Calculated properties

V2AlC (0001) [P63/mmc] on NiSi2 (111) [Fm-3m] by r²SCAN+rVV10 -> work of separation 4.03 J m⁻², minimum interfacial distance 2.34 Å, ΔΦ (V2AlC relative to NiSi2) 0.264 eV
NbB2 (0001) [P6/mmm] on WTe2 (001) [Pmn21], coincidence cell 2 by r²SCAN+rVV10 -> work of separation 1.78 J m⁻², minimum interfacial distance 2.68 Å, ΔΦ (NbB2 relative to WTe2) -0.0500 eV
In (101)/fluorite-type CdF2 (110) stack by r²SCAN+rVV10 (remark: this method failed a lab check: a work of adhesion's change between two substrates) -> work of separation 0.870 J m⁻², min(W_sep, 2γ_metal) 0.871 J m⁻²
Nb3Al2C (100) [P4132] on CdP2 (010) [Pna21] by r²SCAN+rVV10 (remark: this method failed a lab check: work of separation) -> work of separation 2.29 J m⁻²
P4/mmm Sr2Nb5O9(001) on F-43m BeSe(100) by r²SCAN+rVV10 (remark: this method failed a lab check: work of separation) -> work of separation 1.06 J m⁻²
ZrO2 (110) [Pca21] on BeSe (110) [F-43m] by r²SCAN+rVV10 -> work of separation 1.68 J m⁻², minimum interfacial distance 1.60 Å, dipole-induced potential shift at the interface -3.25 eV
Ta2GaC (0001) [P63/mmc] on TiC (100) [Fm-3m] by r²SCAN+rVV10 -> work of separation 4.43 J m⁻², minimum interfacial distance 2.21 Å, ΔΦ (Ta2GaC relative to TiC) 0.503 eV
ZrO2 (210) [Pca21] on GaN (11-20) [P63mc] by r²SCAN+rVV10 -> work of separation 1.59 J m⁻², minimum interfacial distance 1.91 Å, dipole-induced potential shift at the interface -0.517 eV
MgSe (100) [Fm-3m] on MgS (100) [Fm-3m] by r²SCAN+rVV10 -> work of separation 0.340 J m⁻², minimum interfacial distance 2.78 Å, dipole-induced potential shift at the interface 0.122 eV
Fd-3m YPt2(110) on Imm2 Cu2SnTe3(010) by r²SCAN+rVV10 -> work of separation 1.63 J m⁻², minimum interfacial distance 2.54 Å, ΔΦ (YPt2 relative to Cu2SnTe3) -0.451 eV
TiSi (001) [Pnma] on Cu2SnS3 (010) [Cc] by r²SCAN+rVV10 (remark: this method failed a lab check: work of separation) -> work of separation 1.79 J m⁻²
Ta (110)/Sr-terminated orthorhombic perovskite-type SrHfO3 (101) stack by r²SCAN+rVV10 (remark: this method failed a lab check: a work of adhesion's change between two substrates) -> work of separation 1.42 J m⁻², min(W_sep, 2γ_metal) 1.42 J m⁻², equilibrium contact angle 120 °
Yb (111) [Fm-3m] on YB6 (111) [Pm-3m] by r²SCAN+rVV10 -> work of separation 1.87 J m⁻², minimum interfacial distance 2.51 Å, ΔΦ (Yb relative to YB6) -1.42 eV
P4/mmm TiAlN2(001) [rock salt (100)] on R-3 ZnTiO3(10-14) by r²SCAN+rVV10 (remark: this method failed a lab check: work of separation) -> work of separation 2.01 J m⁻²
NbRu (101) [P4/mmm] on HfSiO4 (100) [I41/amd], coincidence cell 4 by r²SCAN+rVV10 (remark: this method failed a lab check: work of separation) -> work of separation 1.22 J m⁻²
Fm-3m Pt(110) on P63/mcm Hf5Ge3(10-10) by r²SCAN+rVV10 -> work of separation 5.81 J m⁻², minimum interfacial distance 2.46 Å, ΔΦ (Pt relative to Hf5Ge3) 1.69 eV